| formula | space group | case | functional | remark | result |
|---|---|---|---|---|---|
| Bi2RuAlO6 | P4/mmm, No. 123 | - | GGA-PBE | - | density of states N(E) averaged over approximately EF ± 0.2 eV 0.370 states/eV per atom |
| TaNb3Si3Ge | Pm | - | GGA-PBEsol | - | average Nb-site bond length (12 nearest neighbors) 2.894 Å |
| NiCuIn | P3m1, No. 156 | - | DFT-LDA | - | volume 13.4 A^3/atom |
| ordered Zr0.5Hf0.5Se2 | P-4m2, No. 115 | - | GGA-PBEsol | - | volume 23.1 A^3/atom |
| InAl2P3 | R3, No. 146 | - | GGA-PBE | - | enthalpy of formation -0.48 eV/atom |
| Sn4SSe2Te | Pm | on the lattice of Ge4SSe2Te | r2SCAN+rVV10 | doubtful | density of states N(E) averaged over approximately EF ± 0.2 eV 0.050 states/eV per atom |
| Ti3VO8 | Cm, No. 8 | (001) in-plane biaxial strain of -3% | rev-vdW-DF2+U | - | calculated electronic band gap 1.62 eV |
| Sn2Si4C3Ge3 | P3m1, No. 156 | - | optB88-vdW | - | density of states N(E) averaged over approximately EF ± 0.4 eV 0.254 states/eV per atom |
| In3P2As | I-4m2 | - | PBE+D3(BJ) | without LO-TO splitting | highest optical phonon frequency at Γ 319 cm-1 |
| CrOCl (chromium(III) oxide chloride) | - | atomically thin sheet | GGA-PBEsol | - | calculated electronic band gap 0.67 eV |
| MgGaAlSe4 | I-4, No. 82 | at 4 gigapascals | DFT-LDA | - | me* 0.20 mₑ |
| HfMoTiN3 | Imm2, No. 44 | (001) in-plane biaxial strain of +1% | GGA-PBE | - | density of states N(E) averaged over approximately EF ± 0.2 eV 0.419 states/eV per atom; total energy per atom referenced to zero strain 3.096 meV/atom; average in-plane stress (σxx + σyy)/2 (tensile > 0) 4.791 GPa |